Calculated properties

When fluorosilicate glass (SiOF) with 7% F is calculated with HSE06 on r²SCAN+rVV10 cells (remark: the glass is a bond-switching model), the computed gap with tail states is 7.68 eV.